NiCo2S4 [Fd-3m], -0.8% uniaxial strain along [110] by PET-OMat-S (machine-learned potential) -> energy relative to the unstrained structure 0.003 meV atom⁻¹, stress along the uniaxial loading direction (positive for tension) -0.740 GPa
alpha-quartz silica, (11-20) biaxial strain, ε = +0.75% by non-SCC DFTB (tight binding) -> energy relative to the unstrained structure 0.287 meV atom⁻¹, half-trace of the in-plane stress tensor (compression negative) 0.514 GPa
GaN (gallium nitride), +1.5% axial strain in the [11-20] direction by Tersoff (force field) -> energy relative to the unstrained structure 2.066 meV atom⁻¹, stress along the uniaxial loading direction (positive for tension) 3.931 GPa
monoclinic AlNbO4 [C2/m], -1% uniaxial strain along [001] by CHGNet 0.3.0 (machine-learned potential) -> energy relative to the unstrained structure 0.752 meV atom⁻¹, stress along the uniaxial loading direction (positive for tension) -1.913 GPa
tetragonal VTaSc2O8 [I-4], (001) biaxial strain, ε = -2% by MACE-MPA-0 (machine-learned potential) -> energy relative to the unstrained structure 10.64 meV atom⁻¹, half-trace of the in-plane stress tensor (compression negative) -7.804 GPa
stannite CZTSe, (100) biaxial strain, ε = +0.5% by DFT-r2SCAN -> energy relative to the unstrained structure 0.247 meV atom⁻¹, half-trace of the in-plane stress tensor (compression negative) 0.348 GPa
rhombohedral PtCrK4F12 [R-3m], biaxially strained by +1.5% in the (0001) plane, cell otherwise fixed by MACE-MPA-0 (machine-learned potential) -> energy relative to the unstrained structure 0.679 meV atom⁻¹, half-trace of the in-plane stress tensor (compression negative) 0.395 GPa
tetragonal CuAl2 [I4/mmm], -1% axial strain in the [100] direction by EAM (force field) -> energy relative to the unstrained structure 0.881 meV atom⁻¹, stress along the uniaxial loading direction (positive for tension) -2.131 GPa
monoclinic Mo2W2Se7Te [Pm], (001) biaxial strain, ε = -1% by GFN1-xTB (tight binding) -> energy relative to the unstrained structure 2.003 meV atom⁻¹, half-trace of the in-plane stress tensor (compression negative) -1.699 GPa
As (arsenic), freestanding sheet, +2% equibiaxial in-plane strain by PET-OMAD-S (machine-learned potential) -> energy relative to the unstrained structure 5.689 meV atom⁻¹, avg. in-plane σ_2D (tension > 0) 1.094 N/m
rhombohedral NaBiS2 (sodium bismuth sulfide) [R-3m], (0001) biaxial strain, ε = -1.5% by DFT-PBE -> energy relative to the unstrained structure 3.460 meV atom⁻¹, half-trace of the in-plane stress tensor (compression negative) -1.454 GPa
cubic Zn3MgO4 [P-43m], -3% axial strain in the [001] direction by rigid-ion Morse (force field) -> energy relative to the unstrained structure 1.172 meV atom⁻¹, stress along the uniaxial loading direction (positive for tension) -0.965 GPa
monoclinic Ge2SeTe [P21/m], strained +1.2% in shear between [010] and [100] by DFT (LDA) -> energy relative to the unstrained structure 0.697 meV atom⁻¹, shear component of the stress tensor 0.768 GPa
cubic Ti3ZrN4 [Pm-3m], -1% axial strain in the [001] direction by GFN1-xTB (tight binding) -> energy relative to the unstrained structure 0.853 meV atom⁻¹, stress along the uniaxial loading direction (positive for tension) -3.517 GPa
smithsonite (zinc carbonate), biaxially strained by -3% in the (10-10) plane, cell otherwise fixed by DFT-PBE -> energy relative to the unstrained structure 16.74 meV atom⁻¹
hexagonal Re (rhenium) [P63/mmc], +3% axial strain in the [0001] direction by PET-MAD-S 1.6 (machine-learned potential) -> energy relative to the unstrained structure 19.41 meV atom⁻¹, stress along the uniaxial loading direction (positive for tension) 14.23 GPa
W3MoTe8 [Pm], +3% biaxial strain in the (001) plane, other dimensions held by PBE+D3(BJ) (remark: doubtful) -> energy relative to the unstrained structure 25.09 meV atom⁻¹
monoclinic NbTaO5 [Pm], (001) biaxial strain, ε = -1.6% by DFT-PBEsol -> energy relative to the unstrained structure 8.665 meV atom⁻¹, half-trace of the in-plane stress tensor (compression negative) -5.912 GPa
cubic In4Se3S [Pm-3m], -1.5% axial strain in the [111] direction by PET-OMat-S (machine-learned potential) -> energy relative to the unstrained structure 0.866 meV atom⁻¹, stress along the uniaxial loading direction (positive for tension) -0.698 GPa
monoclinic Cd4SrBaSi4 [Cm], (001) biaxial strain, ε = +2% by DFT-PBEsol -> energy relative to the unstrained structure 6.488 meV atom⁻¹, half-trace of the in-plane stress tensor (compression negative) 2.261 GPa
tetragonal YNaAsBr [P4/mmm], (001) biaxial strain, ε = -2% by CHGNet 0.3.0 (machine-learned potential) -> energy relative to the unstrained structure 7.468 meV atom⁻¹, half-trace of the in-plane stress tensor (compression negative) -2.450 GPa
monoclinic Al5InN6 [Cm], (100) biaxial strain, ε = +1.2% by DFT-PBEsol -> energy relative to the unstrained structure 3.320 meV atom⁻¹, half-trace of the in-plane stress tensor (compression negative) 4.023 GPa
monoclinic ZnSiO3 (zinc metasilicate) [C2/m], -1.5% axial strain in the [010] direction by PW91 -> energy relative to the unstrained structure 2.063 meV atom⁻¹, stress along the uniaxial loading direction (positive for tension) -4.761 GPa
corundum-type indium sulfide, biaxially strained by +2% in the (10-10) plane, cell otherwise fixed by DFT-PBE -> energy relative to the unstrained structure 7.836 meV atom⁻¹, half-trace of the in-plane stress tensor (compression negative) 2.706 GPa
rhombohedral Ti4C3N [R-3m], (0001) biaxial strain, ε = -1.2% by CHGNet 0.3.0 (machine-learned potential) -> energy relative to the unstrained structure 3.438 meV atom⁻¹, half-trace of the in-plane stress tensor (compression negative) -4.485 GPa
tetragonal Pb2ZrTiO6 (PZT 50/50) [I4/m], (001) biaxial strain, ε = +1.5% by MACE-MPA-0 (machine-learned potential) -> energy relative to the unstrained structure 4.702 meV atom⁻¹, half-trace of the in-plane stress tensor (compression negative) 3.647 GPa
monoclinic AlGaIn4N6 [Cm], +2% axial strain in the [001] direction by DFT-PBEsol -> energy relative to the unstrained structure 2.867 meV atom⁻¹, stress along the uniaxial loading direction (positive for tension) 3.391 GPa
zincblende iron mononitride [F-43m], (001) biaxial strain, ε = -2.4% by PET-MAD-S 1.6 (machine-learned potential) -> energy relative to the unstrained structure 9.310 meV atom⁻¹, half-trace of the in-plane stress tensor (compression negative) -6.829 GPa
WCrSi4 [Cmmm], +1.6% biaxial strain in the (001) plane by PET-OMAD-S (machine-learned potential) -> energy relative to the unstrained structure 10.09 meV atom⁻¹, half-trace of the in-plane stress tensor (compression negative) 7.693 GPa
orthorhombic Ti2HfSr3O9 [Cmmm], (001) biaxial strain, ε = +2% by DFT-PBEsol (remark: doubtful) -> energy relative to the unstrained structure 11.14 meV atom⁻¹
monoclinic Ni4Co4Si3Ge [Pm], -2% axial strain in the [010] direction by PET-OMat-S (machine-learned potential) -> energy relative to the unstrained structure 2.811 meV atom⁻¹, stress along the uniaxial loading direction (positive for tension) -4.163 GPa
defect pyrochlore W2CsO6, (001) biaxial strain, ε = +2% by PET-OMat-S (machine-learned potential) -> energy relative to the unstrained structure 8.907 meV atom⁻¹, half-trace of the in-plane stress tensor (compression negative) 4.274 GPa